Calculated properties

tetragonal BaMgPdSn2 (I-4m2) by r2SCAN meta-GGA → N(EF) including spin-orbit coupling 0.39 per eV per atom
ScHfNiIr (F-43m) by r2SCAN meta-GGA → absolute local spin moment on Ni including SOC 0.45 Bohr magnetons
Ca2Pt3Ge2 (C2/m) by r2SCAN meta-GGA → formation enthalpy -0.85 eV per atom
triclinic Fe3Al2Si3 (P-1) by r2SCAN meta-GGA → CBM effective mass 3.30 m_e